Computed values

clean wurtzite ZnO(10-10), surface Zn atom (bonded to H and 2 O; 0.3 Å above the adsorbate-free surface's top heavy atom) beside reacted Si2H6 (split into H4Si2 (on O and Zn) and 2 × H (on Zn)), at a coverage of 0.75/nm² by HSE06 ΔSCF on r2SCAN+rVV10 geometries (remark: its lab check passed, but had no case like this; other products may be lower) → EB(Zn 2p3/2) − EB(substrate Zn 2p3/2) 0.38 eV
amorphous indium gallium zinc oxide with an atomic ratio of In:Ga:Zn = 3:2:1, O atom (bonded to 4 In; 3.24 Å from the defect) at an O vacancy holding one H (charge -1; as H on metal; the missing O was bonded to 3 In; nearest metals In at 1.9 Å, In at 2.0 Å, In at 2.4 Å, In at 3.0 Å and Ga at 3.5 Å) by r²SCAN (remark: such values missed their lab check; a learned potential made the glass; metals trap two of the electrons, and in HSE06 such forms are almost never as stable as charge +1) → ¹⁷O C_Q 1.72 MHz, asymmetry parameter of the nuclear quadrupole interaction 0.77
inward diffusion of H at the Pt(111) surface, the most weakly bound atom of an adsorbed layer of 10.6 H atoms/nm² (5 per cell), with the others left on the surface, from its most stable site on the surface to that up to 2.15 Å deep, no tunneling by r2SCAN+rVV10 + harmonic transition-state theory on rescaled rev-vdW-DF2 geometries and vibrations (remark: not checked against measurements) → log₁₀ rate constant (s⁻¹) at 200 °C 3.6, log₁₀ rate constant (s⁻¹) at 300 °C 5.2, log₁₀ rate constant (s⁻¹) at 400 °C 6.4
diamond-cubic Ge in Fd-3m, no. 227, Cr_i, defect charge +1, spin moment 5 μB, concentration 1·10²⁰ cm⁻³, neglecting scattering by free electrons and holes by PBEsol (partly with r2SCAN force constants) + T-matrix and Boltzmann transport (remark: the same calculation in r2SCAN missed its lab check on dopants that give free carriers; leaves out scattering by the defect's spin or reorientation; the host's gap nearly or wholly closes in this functional; rough, as an atom is too loosely held to be harmonic; sensitive to a small gap between the defect's levels) → average inverse phonon lifetime due to defects at 0.5 THz 0.15 ns⁻¹, average inverse phonon lifetime due to defects at 1 THz 15 ns⁻¹, average inverse phonon lifetime due to defects at 1.5 THz 39 ns⁻¹, average inverse phonon lifetime due to defects at 2 THz 67 ns⁻¹, average inverse phonon lifetime due to defects at 3 THz 58 ns⁻¹, average inverse phonon lifetime due to defects at 4 THz 35 ns⁻¹
unmodified RuO2 (110) surface, ordered monolayer of the thiol C4H10S (R-SH → RS* + H*, R = butyl, H* on a surface anion), surface density 2.55 molecules per nm², 1 in each cell by optB88-vdW on rev-vdW-DF2 geometries (remark: not checked against measurements; r2SCAN+rVV10's magnetism here may be an artefact; noisy by about 0.05 eV) → work function of the bare surface 5.75 eV
cation-codoped polar orthorhombic ZrO2 containing Si (3.12% of cation sites) and Sn (3.12% of cation sites), zero pressure, single Zr30SiSnO64 SQS realization, uniform (no nucleation or domain walls) switching through the tetragonal phase by r2SCAN+rVV10 → average anion displacement relative to the cations 0.450 Å, effective charge per anion over the polarisation reversal path -1.95 e
reaction MoCp2Cl2* → Mo(cyclo[CCHCHCHCH])CpCl2* + H* on Mo(110) precovered with 9.1 NH per nm², in-plane cell area 1.75 nm² by harmonic transition-state theory on rev-vdW-DF2 (remark: this method missed its lab check on clean surfaces' barriers; the layer has a lower arrangement that the search missed; the layer rearranges into a higher form than its reference, and a lower one may exist; the barrier may be too low, as DFT didn't follow the whole path; any barrier to entering the layer is left out; may be too fast, as any rise to the separated fragments isn't counted) → log10 of the reactive sticking probability at 300 °C, assuming no blocking by the layer 0.0
AlV2C in P63/mmc, no. 194, bound Cl–vacancy pair, with the vacancy on the V site, by PBEsol on rescaled r2SCAN geometries (remark: not checked against measurements) → log₁₀(N_vac/N_host) for a trapped Cl fraction of 0.5 at T = 100 °C -54.2, log₁₀(N_vac/N_host) for a trapped Cl fraction of 0.5 at T = 400 °C -30.6, log₁₀(N_vac/N_host) for a trapped Cl fraction of 0.5 at T = 800 °C -19.7